Task: estimate the HSE06 result for spinel manganese thiochromite (space group Fd-3m, cubic).
Answer: computed Eg 1.95 eV